DFT results

r2SCAN+D3(BJ) predicts that monoclinic C₃H₅ClN₂Se (space group P2₁/c, monoclinic) has a formation energy of -0.14 eV atom⁻¹. PBEsol predicts that monoclinic AuCo₃Ni₄ (space group Cm, monoclinic) has a formation energy of 0.12 eV atom⁻¹. HSE06 predicts that monoclinic Cs₂Hg₂S₃ (space group C2/m, monoclinic) has a formation energy of -0.68 eV atom⁻¹. PBEsol predicts that tetragonal FeInNZn₂ (space group P4/mmm, tetragonal) (remark: not the ground state) has a formation energy of 0.28 eV atom⁻¹.